Calculated properties

We ran hybrid DFT (HSE06) on Ge dangling bond with two Ge and one O back bonds near the Ge(001)/Al2O3 interface (0.3 Å into the Ge from interface 2, the lower (001) face of Ge against Al2O3, total charge +1, reaction: Ge-H + H on an anion → bare Ge + H2) (remark: one path at one site in one model; not checked against measurements) and found that its E(initial) w.r.t. isolated neutral DB + gas-phase H2 + hole at E_VBM(Ge) is -1.06 eV and its saddle-point energy measured from the separated neutral dangling bond, H2 in vacuum and a hole at the valence band maximum of germanium is 0.35 eV.
We ran hybrid DFT (HSE06) on a dangling bond of Ge3≡Ge• type near the Ge(001)/SiO2 interface (0.7 Å into the Ge from interface 1, total charge +1, reaction: Ge-H + H in a bond of the channel → bare Ge + H2) (remark: one path at one site in one model; not checked against measurements) and found that its E(initial) w.r.t. isolated neutral DB + gas-phase H2 + hole at E_VBM(Ge) is 0.30 eV, its saddle-point energy measured from the separated neutral dangling bond, H2 in vacuum and a hole at the valence band maximum of germanium is 1.17 eV and its energy of the final state with respect to the bare neutral dangling bond, a free H2 molecule and a hole at the germanium valence band maximum is 0.42 eV.
When a dangling bond of Ge3≡Ge• type near the Ge(001)/HfO2 interface (0.7 Å into the Ge from interface 2, the lower (001) face of Ge against HfO2, total charge +1, reaction: Ge-H + H in a bond of the channel → bare Ge + H2) is calculated with HISS (remark: one path at one site in one model; an end point may not be fully relaxed; may include a change elsewhere in the stack; the reactants have a lower arrangement; not checked against measurements), the E(initial) w.r.t. isolated neutral DB + gas-phase H2 + hole at E_VBM(Ge) is -0.11 eV.